Within HSE06, Al on Si's site next to Ge on Si's site in α-quartz SiO2 (P3221) (charge 0, spin 1/2, about C1 symmetry, nucleus: O with 1 Si at 1.60 Å and 1 Al at 1.71 Å, 2.63 Å from the atom with the most spin) (remark: HSE06, which gave the structure, may spread the hole too far) is found to have a principal component of A(¹⁷O) with the smallest absolute value of 4.47 MHz, an oxygen-17 hyperfine interaction tensor eigenvalue with the middle absolute value of 4.88 MHz, a largest-magnitude principal value of the ¹⁷O hyperfine tensor of -66.9 MHz and a core spin-polarisation contribution to A_iso(¹⁷O) of 19.8 MHz.
An Al-for-Hf substitution in polar orthorhombic HfO₂ (No. 29) (charge +1, spin 1, about C1 symmetry, nucleus: O with 1 Al at 1.94 Å and 3 Hf at 2.14 to 2.39 Å, 2.68 Å from the atom with the most spin) was studied in HSE06 (remark: a lower, rearranged state exists; the electron may be partly the host's own), where its principal component of A(¹⁷O) with the smallest absolute value equals 0.79 MHz, its oxygen-17 hyperfine interaction tensor eigenvalue with the middle absolute value equals 1.23 MHz, its largest-magnitude principal value of the ¹⁷O hyperfine tensor equals -9.09 MHz and its core spin-polarisation contribution to A_iso(¹⁷O) equals 2.80 MHz.